With OFR2, we obtain for In2AlNAs2 (P-3m1) a volume of 17.7 Å³/atom.